1. SnBi₆Sb₂Se (No. 5): r²SCAN+rVV10 net magnetization 0.00 μB/atom
2. Ta₇MnFe₈Sb₇Te (No. 216): r2SCAN meta-GGA net magnetization 0.12 μB/atom
3. SrGe₂O₅ (No. 2): PBE0 net magnetization 0.00 μB/atom
4. BeSiS3 (Cmc21): HSE06+D3 net magnetization 0.00 μB/atom
5. Rb₃ReO₅ (No. 152): r²SCAN0 net magnetization 0.00 μB/atom
6. TiNbRu₂ (No. 123): r2SCAN meta-GGA net magnetization 0.00 μB/atom
7. Bi₆IrO₁₂ (No. 148): r2SCAN meta-GGA net magnetization 0.00 μB/atom
8. Mg₂AgB₂ (No. 166): r2SCAN meta-GGA net magnetization 0.00 μB/atom